## AuCo<sub>2</sub>S<sub>4</sub> [I4<sub>1</sub>/amd, tetragonal], Mg dopant on a Co site, 1/8 substitution
r2SCAN results
density of states within about 0.4 eV of the Fermi level: 0.484 states/eV per atom

## AuTlSb [Pna21]
r2SCAN results
lattice constant a: 6.651 Å
lattice constant b: 14.63 Å
lattice constant c: 6.610 Å

## NiS<sub>6</sub>Ti<sub>3</sub>(11-20) surface [R-3, rhombohedral], 5.8 Å thick film
vdW-DF2 results
ionization energy: 5.51 eV

## Cd<sub>3</sub>Mg<sub>3</sub>S<sub>4</sub>Te<sub>2</sub> [Pm, monoclinic], neutral S vacancy (next to 3 Cd and 1 Mg), pure-element reservoirs, 24-atom supercell
AM05 results
remark: doubtful: it includes the strain energy of another functional's geometry
formation energy: 2.74 eV

## CuGaMg<sub>3</sub>Y<sub>3</sub>Zn [P3, trigonal], neutral Y self-interstitial, pure-element reservoirs, 27-atom supercell
WC results
remark: doubtful: it includes the strain energy of another functional's geometry
formation energy: 2.83 eV

## Cl<sub>3</sub>TlZn [Cc, monoclinic]
HSE06 results
calculated widest gap near the Fermi level: 5.328 eV
calculated gap between filled and empty levels: 5.328 eV

## F<sub>6</sub>LaNaSr [P3, trigonal]
PBEsol results
elastic constant C13: 48.81 GPa
elastic constant C33: 136.0 GPa
elastic constant C44: 40.29 GPa
Poisson's ratio (Hill average): 0.280

## AgAu<sub>4</sub>Ba<sub>2</sub>Sb<sub>3</sub> [C222, orthorhombic], Zn dopant on an Au site (site 3 of 3), 1/12 substitution
r2SCAN results
density of states within about 0.4 eV of the Fermi level: 0.293 states/eV per atom